Computed values

1. Al3B2P4As (space group Cm), (010)-oriented surface, 5.3 Å film: DFT (LDA) work function φ 5.4 eV
2. Sc3Pt2Sn3 (space group P-62m), (10-10) surface, 12.8 Å film: DFT-HSE06 work function φ 3.9 eV